{"formula": "SnSi5C6", "sg": "P31m, no. 157", "xc": "PET-OMAD-S+D3(BJ) (machine-learned potential)", "formation energy [eV/atom]": -0.1}
{"formula": "HfTiS4", "sg": "P21/m", "xc": "WC", "remark": "doubtful: it includes the strain energy of another functional's geometry", "formation energy [eV/atom]": -1.5}
{"formula": "copper gallium oxide", "sg": "R3m, no. 160", "xc": "DFT (LDA)", "formation energy [eV/atom]": -1.3}
{"formula": "PbSe", "sg": "Pm-3m", "xc": "DFT (LDA)", "formation energy [eV/atom]": -0.3, "measured": "PbSe (cubic, Fm-3m): formation enthalpy -103 kJ/mol"}
{"formula": "ordered MgS0.6Se0.4", "sg": "Cm, no. 8", "xc": "AM05", "remark": "doubtful: it includes the strain energy of another functional's geometry", "formation energy [eV/atom]": -1.3}
{"formula": "Nb4Ta3N7", "sg": "I4/mmm, no. 139", "case": "I4/mmm atomic arrangement with 19% mixed pairs", "xc": "DFT-PBE", "formation energy [eV/atom]": -1.0}
{"formula": "GeSn2N4", "sg": "Pm, no. 6", "xc": "DFT-PBEsol", "formation energy [eV/atom]": 0.1}
{"formula": "Cu3F2Br4", "sg": "I4/mmm", "xc": "DFT-PBE", "formation energy [eV/atom]": -0.7}
{"formula": "ScGaAl2N4", "sg": "Cm", "xc": "MACE-MPA-0 (machine-learned potential)", "formation energy [eV/atom]": -1.2}
{"formula": "Zr2Si2SO7", "sg": "Cm", "xc": "DFT-r2SCAN", "formation energy [eV/atom]": -3.0}
{"formula": "Sn2Cd3Pt3", "sg": "Pm, no. 6", "xc": "DFT-PBE", "remark": "doubtful: it includes the strain energy of another functional's geometry", "formation energy [eV/atom]": -0.3}
{"formula": "cesium telluride", "sg": "Fm-3m, no. 225", "xc": "PET-OMAD-S+D3(BJ) (machine-learned potential)", "formation energy [eV/atom]": -1.0, "measured": "Cs2Te (Pnma): formation enthalpy -361.42 kJ/mol (solution calorimetry)"}
{"formula": "GeZn2O4", "sg": "I-42m, no. 121", "xc": "DFT-PBEsol", "remark": "doubtful: it includes the strain energy of another functional's geometry", "formation energy [eV/atom]": -1.6}
{"formula": "SnCdSi2O7", "sg": "C2, no. 5", "xc": "revPBE", "formation energy [eV/atom]": -1.9}
{"formula": "Mg6S2SeTe3", "sg": "Cm", "xc": "BLYP", "remark": "doubtful: it includes the strain energy of another functional's geometry", "formation energy [eV/atom]": -1.3}
{"formula": "InZnCuSb2", "sg": "Pmmm, no. 47", "xc": "DFT (LDA)", "remark": "doubtful: it includes the strain energy of another functional's geometry", "formation energy [eV/atom]": 0.3}
{"formula": "CuRh", "sg": "P-6m2, no. 187", "xc": "DFT-PBEsol", "formation energy [eV/atom]": 0.1}
{"formula": "Ti2AlLiO6", "sg": "P4/mmm, no. 123", "xc": "SevenNet-0 (machine-learned potential)", "formation energy [eV/atom]": -2.3}
{"formula": "NaBiSn2O6", "sg": "C2/m", "xc": "MACE-MPA-0 (machine-learned potential)", "formation energy [eV/atom]": -1.6}
{"formula": "Cd8S4Se3Te", "sg": "P3m1, no. 156", "xc": "DFT-PBE", "formation energy [eV/atom]": -0.6}
{"formula": "fluorite silica", "xc": "DFT (LDA)", "formation energy [eV/atom]": -2.1, "measured": "SiO2 (α quartz, P3121): formation enthalpy -910 kJ/mol (298 K)"}
{"formula": "Al2LuLaO6", "sg": "P4/mmm, no. 123", "xc": "SevenNet-0 (machine-learned potential)", "formation energy [eV/atom]": -3.3}
{"formula": "NaBaZrBiO6", "sg": "F-43m", "xc": "TPSS", "remark": "doubtful: it includes the strain energy of another functional's geometry", "formation energy [eV/atom]": -2.2}
{"formula": "TiTaC", "sg": "P-3m1, no. 164", "xc": "SCAN", "formation energy [eV/atom]": -0.6}